DD-r²SCAN predicts that a pair made of Ca on the Al site and S on the N site in aluminum nitride AlN (ground-state configuration in each charge state) (remark: the pair may not be bound; not checked against measurements) has an algebraically smallest eigenvalue of P<sub>ij</sub>, the elastic dipole tensor, in the +2 charge state with E<sub>F</sub> at the valence-band edge (positive if the crystal expands) of 29.2 eV, an elastic dipole tensor, middle principal component, q = +2, E<sub>F</sub> at VBM, positive if the defect expands the lattice of 29.5 eV and a highest principal component of the elastic dipole tensor, P<sub>max</sub> (charge state +2, Fermi level at the valence band maximum, positive for expansion of the host) of 40.1 eV.